stannite Cu2CdSiTe4 [I-42m], element: Cu
functional: PBEsol, harmonic
PBEsol rms displacement of Cu along one axis at 298 K: 0.133 Å